{"formula": "Ag2MgSiS4", "sg": "I-4, no. 82", "case": "(101) slab", "xc": "r2SCAN+rVV10", "E_surf [J/m2]": 0.6}
{"formula": "Al2Mo3N6", "sg": "P63/mcm", "case": "(0001) surface", "xc": "r2SCAN+rVV10", "E_surf [J/m2]": 2.8}
{"formula": "gamma-In2Se3", "sg": "P6_1, no. 169", "case": "(11-20) slab", "xc": "r2SCAN+rVV10", "E_surf [J/m2]": 0.5}
{"formula": "KFeS2", "sg": "C2/c", "case": "(11-2) surface", "xc": "r²SCAN", "E_surf [J/m2]": 0.4}